DD-PBE0 gives interstitial H in a-InGaZnO4 at a reduced density of 5.53 g/cm³ (remark: a learned potential made the glass; not checked against measurements; leaves out levels buried in the valence band; some of its traps are shallow in r2SCAN, and may ionise in a larger cell) a standard deviation over sites of the filled Kohn-Sham defect level (charge -1, as a hydroxyl beside two trapped electrons) of 0.44 eV.

detailed balance with unit sticking on RPBE//rev-vdW-DF2 gives HN(CH3)2 adsorbed on CoSi(100) exposing both Co and Si atoms (remark: the same calculation in rev-vdW-DF2 missed its lab check on binding energies) a lg(k_des/s⁻¹) at T = 200 °C of 11.2, a lg(k_des/s⁻¹) at T = 300 °C of 12.2 and a lg(k_des/s⁻¹) at T = 400 °C of 12.8.

B3LYP-D4/C-PCM predicts that the second transition state in the aqueous oxidation of the Ge-Sn bond of GeF3-SnH3 (a cluster model of GeSn) by H2O2 (3 further explicit waters, etchant at 1 mol/L, multistep oxidation; at this point: Ge-O forms and Sn-O breaks) has a Ge(central)–Sn(leaving) bond length of 2.666 Å, a magnitude of the imaginary frequency ν‡ of 50 1/cm, an incipient Ge–O bond length of 2.675 Å and an angle of the bond being formed to the leaving-group bond of 76 degrees.

r2SCAN+rVV10 gives Y-substituted GaN in the rocksalt structure (Y cation-site fraction 41.7%) (zero pressure, one Ga28Y20N48 SQS) (remark: the same calculation in HSE06 missed its lab check) a calculated band gap (counting any defect levels) of 1.8 eV.